Computed values

gas-phase ligand exchange between MoI4 and AlH3 to form MoHI3 and AlH2I was studied in ωB97M-V//ωB97X-D3(BJ) (remark: not checked against measurements), where its reaction enthalpy at 298 K equals -31.8 kJ/mol, its Gibbs energy of reaction at 100 °C and 1 bar equals -47.0 kJ/mol, its Gibbs energy of reaction at 200 °C and 1 bar equals -51.9 kJ/mol, its Gibbs energy of reaction at 300 °C and 1 bar equals -57.0 kJ/mol and its Gibbs energy of reaction at 400 °C and 1 bar equals -62.2 kJ/mol.
Within PBE0-D3(BJ), the gas-phase reaction BMe2(SH) → BMe2 + SH is found to have a B-S distance to the leaving ligand in the reactant of 1.796 Å, a total Wiberg-Mayer bond order to the leaving ligand of 1.36, a relaxed force constant of the bond that breaks of 313 N/m, a Bader charge on the leaving ligand in the reactant of -0.63 e and an electronic dissociation energy to unrelaxed fragments of 470 kJ/mol.
An In atom (neighbours O at 2.07, 2.08, 2.13, 2.17 and 2.31 Å; nearest metal Ga at 3.01 Å; 2.65 Å from the defect) at interstitial H (charge 0; as a hydroxyl; nearest metals Ga at 2.4 Å, Ga at 2.6 Å, In at 2.7 Å, In at 2.8 Å and Ga at 2.8 Å) in amorphous In-Ga oxide (In:Ga = 1:1) was studied in LAK on r²SCAN geometries (remark: a learned potential made the glass; this form is never the stable one in HSE06), where its net s spin on the atom (in its PAW sphere) equals 0.011 electrons, its net p spin on the atom (in its PAW sphere) equals 0.015 electrons and its net d spin on the atom (in its PAW sphere) equals 0.010 electrons.
Within r²SCAN+rVV10, a free-standing (-101) film of 8 cation layers cut from monoclinic (P21/c) ZrO2 (with 3 H2O taken up on each face per 35 Å² cell) (remark: not checked against measurements) is found to have an effective coordination number in cation layer 1 (counted from the surface, mean of both faces) of 6.5, an effective coordination number in cation layer 2 (counted from the surface, mean of both faces) of 6.5, an effective coordination number in cation layer 3 (counted from the surface, mean of both faces) of 6.6 and an effective coordination number in cation layer 4 (counted from the surface, mean of both faces) of 6.7.
Within r²SCAN+rVV10//rev-vdW-DF2, the CH3CH(CH3)OH/Ir(111) adsorption system (remark: the same calculation in rev-vdW-DF2 missed its lab check) is found to have an adsorption energy (negative if bound) of -1.09 eV and a formation energy (against CH4(g), H2O(g) and H2(g)) of 1.29 eV.
Within optB88-vdW//r²SCAN+rVV10, the reaction SiH2(NEt2)2 → SiH2(NEt2)2* (between the inhibitors; SiH2(NEt2)2 = bis(diethylamino)silane) at a full inhibitor layer of (dimethylamino)trimethylsilane (bound by SiMe3(NMe2) → SiC5H14N* + ½ H2; 1.9 per nm²) on bare (0001) face of ruthenium (in-plane cell area 1.57 nm²) (remark: not checked against measurements; the inhibitors move aside, over an unknown barrier; the top may be a constrained point on the way into the layer) is found to have a transition-state energy (relative to the separated reactants) of -0.30 eV and an activation barrier (from the adsorbed state) of 0.40 eV.
initially clean NiAl(110) after adsorption of 1.1 Cl atoms per nm² (0.92 nm² slab cell) was studied in r²SCAN+rVV10 (remark: from a provisional projection), where its mean ICOHP of the intact back bonds to Al before the modification (surface Ni bonded to 1 Cl of the added atoms) equals -1.56 eV and its mean ICOHP of the intact back bonds to Al after the modification (surface Ni bonded to 1 Cl of the added atoms) equals -1.41 eV.
gaseous [InCl3]2 (name: indium trichloride dimer) was studied in ωB97X-D3(BJ), where its In-In distance equals 3.515 Å and its shortest In-Cl distance equals 2.284 Å.
H migration by the interstitial mechanism in AuAl2 (Fm-3m) (no tunneling, under 1 bar of H2, as if the solution stayed dilute and no compound formed) was studied in PBEsol + harmonic transition-state theory on rescaled r²SCAN geometries and vibrations (remark: not checked against measurements; rough, as the barrier is comparable to kT), where its log10 of the permeability in atoms/(m s) (100 °C) equals 5.8, its log10 of the permeability in atoms/(m s) (400 °C) equals 11.7 and its log10 of the permeability in atoms/(m s) (800 °C) equals 14.4.
The Si-Cl pair (Si on Cu's site and Cl on Cu's site) in Cu (Fm-3m) (108-site supercell, 3.09 Å apart, on lattice sites 2.53 Å apart, sharing no host neighbours) was studied in r2SCAN meta-GGA (remark: this method missed its lab check on indium's pairs in Cu and Ag), where its binding energy (positive if they attract) equals -0.054 eV.
Within PBEsol ΔSCF on r²SCAN+rVV10 geometries, an O atom (in a molecule with no bond to the surface; bonded to P) of intact adsorbed BuPO3H2 on amorphous SiO2 with 4.1 Si-CH3 per nm² (coverage 0.69 per nm²) (remark: its lab check passed, but had no case like this; one small patch, and a learned potential made the glass) is found to have a core-level O 1s binding energy (from the vacuum level of the adsorbate-free surface, calibrated to one measured line) of 535.44 eV and a core-level O 1s binding-energy shift (relative to the substrate's own line) of -1.87 eV.
Within ωB97M-V/SMD//B3LYP-D4 with no outer waters, aqueous [Ti(OH)(H2O)5]²⁺ (octahedral, doublet) is found to have a Wiberg bond order from Ti to hydroxide of 1.04, a lowest Wiberg bond order from Ti to water of 0.27 and a highest Wiberg bond order from Ti to water of 0.36.
Within rev-vdW-DF2, the bond scission of adsorbed BH2F that gives BH2* and F* on molybdenum (321) (remark: this method missed its lab check) is found to have an activation barrier from the adsorbed reactant of 0.25 eV and an energy of the transition state relative to the gas-phase reactant of -1.75 eV.
Within HSE06 hybrid DFT, V_O with 2 added F near the a-HfO2/a-InGa3Zn2O8 interface (2.5 angstroms inside the InGa3Zn2O8 (amorphous) from interface 1) (remark: one site in one model; includes a wider rearrangement of the stack; a lower structure may be missing; not checked against measurements) is found to have a binding energy (positive if bound) relative to 2 separate atoms of interstitial F 5.4 Å into the amorphous InGa3Zn2O8 (Fermi level at the VBM of amorphous InGa3Zn2O8) of -4.70 eV and a binding energy (positive if bound) relative to 2 separate atoms of interstitial F 5.4 Å into the amorphous InGa3Zn2O8 (Fermi level at mid-gap of amorphous InGa3Zn2O8) of 1.02 eV.
A Cl atom (bonded to Si; one of 3 alike) of intact adsorbed SiCl4 on bare α-Al2O3(0001) (coverage 0.73 per nm²) was studied in PBEsol ΔSCF on r²SCAN+rVV10 geometries (remark: not checked against measurements; at best metastable, as a reacted form is lower), where its core-level Cl 2p3/2 binding-energy shift (relative to Cl bonded to Si in gaseous SiCl4) equals -0.45 eV.
Sc-substituted polar orthorhombic ZrO2 with Sc on 12.5% of cation sites and 3.12% of the O sites vacant to compensate it (stress-free, Zr28Sc4O62 SQS supercell, one configuration) was studied in HSE06 on r²SCAN+rVV10 geometries (remark: not checked against measurements; the polar phase is strongly distorted), where its computed band gap (counting any defect levels) equals 5.19 eV.
the reaction Co(tmeda)Cl2* → Co(tmeda)Cl* + Cl* on Co/Si-terminated CoSi(100) (tmeda: tetramethylethylenediamine) was studied in r²SCAN+rVV10//rev-vdW-DF2 (remark: the same calculation in rev-vdW-DF2 missed its lab check; the slab's lower magnetic state isn't used; the top lies below the separated reactants or products), where its energy of the transition state relative to the gas-phase reactant equals -3.00 eV.
A Zn atom (bonded to 4 O; 3.22 Å from the defect) at interstitial H (charge -1; as a hydroxyl; nearest metals Zn at 2.5 Å, Zn at 2.7 Å, Zn at 2.8 Å, Ga at 2.9 Å and Ga at 3.0 Å) in amorphous Ga-Zn-O with Ga:Zn = 1:2 was studied in LAK on r²SCAN geometries (remark: such values missed their lab check; a learned potential made the glass; it may ionize in a larger cell; metals trap two of the electrons, and in HSE06 such forms are almost never as stable as charge +1), where its quadrupole coupling C_Q of ⁶⁷Zn equals 18.0 MHz.
the reaction CH2CHC* → CHCHC* + H* on Si-terminated C49-TiSi2(021) (axes a < c < b) was studied in RPBE//rev-vdW-DF2, where its activation barrier from the adsorbed reactant equals 1.06 eV.
an O₂Ge≡Ge• centre near the GeO2/Ge(001) interface, model 2 (1.1 Å into the amorphous GeO2 from interface 1, total charge 0, reaction: Ge• + H2O → Ge-OH + H) was studied in r2SCAN meta-GGA (remark: one path at one site in one model; the released atom ends up bonded, not free; an end point may not be fully relaxed; more than one step, with one saddle converged; not checked against measurements), where its energy of the transition state relative to the neutral dangling bond alone and H2O in the gas equals 1.26 eV.
the HCOOH/Co(0001) adsorption system was studied in rev-vdW-DF2, where its zero-point energy change on adsorption equals 0.01 eV, its net Bader charge on the adsorbate equals -0.08 e, its work function change on adsorption (one adsorbate per 0.85 nm²) equals -0.74 eV and its highest harmonic wavenumber of the adsorbate equals 3001 cm-1.
Within LAK on r²SCAN geometries, an O atom (bonded to 1 Ga and 2 Zn; 2.66 Å from the defect) at interstitial H (charge -1; as H on metal; nearest metals Zn at 1.7 Å, Zn at 1.7 Å, Ga at 2.6 Å, Zn at 2.7 Å and Ga at 3.0 Å) in amorphous In-Ga-Zn-O (In:Ga:Zn = 1:3:6) (remark: such values missed their lab check; a learned potential made the glass; usually not the lowest form at this charge) is found to have a quadrupole coupling C_Q of ¹⁷O of 4.63 MHz.
the gas-phase oxidative addition of CH4 to PtCl2(CO) to form PtH(CH3)Cl2(CO) was studied in transition-state theory with Eckart tunneling on PBE0-D3(BJ)//ωB97X-D3(BJ) (remark: the same calculation in ωB97M-V missed its lab check on rates; may be far slower at low pressure), where its log10 of the rate constant in cm³ molecule⁻¹ s⁻¹ (100 °C, high-pressure limit) equals -20.0, its log10 of the rate constant in cm³ molecule⁻¹ s⁻¹ (200 °C, high-pressure limit) equals -18.5, its log10 of the rate constant in cm³ molecule⁻¹ s⁻¹ (300 °C, high-pressure limit) equals -17.4 and its log10 of the rate constant in cm³ molecule⁻¹ s⁻¹ (400 °C, high-pressure limit) equals -16.6.
The reaction O-H* + HfCp2Me2 → O-Hf(C5H5)Me2* + CpH (HfCp2Me2 = bis(cyclopentadienyl)dimethylhafnium) at a full inhibitor layer of trimethoxy(propyl)silane (bound by Si(nPr)(OMe)3 + H* → SiC5H13O2* + CH4O; 2.5 per nm²) on amorphous HfO2 with 6.7 OH per nm² (1.19 nm² cell) was studied in rev-vdW-DF2//r²SCAN+rVV10 (remark: not checked against measurements; from a constrained structure, not a true saddle; one patch of a glass that a learned potential made; other bonds change too), where its transition-state energy (relative to the separated reactants) equals 3.47 eV, its activation barrier (from the adsorbed state) equals 4.07 eV and its shift of the transition-state energy by the inhibitor (inhibited less uninhibited surface, each at its best site) equals 3.24 eV.